Simulation summary

MgSiTaOxNy glass (Mg:Si:Ta = 50:40:10, O:N = 65:35) by DFT-HSE06 (remark: a learned potential made the glass) -> theoretical gap with tail states 4.019 eV
amorphous Si21Te79 by r²SCAN+rVV10 (remark: a learned potential made the glass) -> density 4.901 g/cm³, Young's modulus 17.502 GPa, mean coordination 2.497, mean bond length 2.633 Å, formation energy 0.047 eV/atom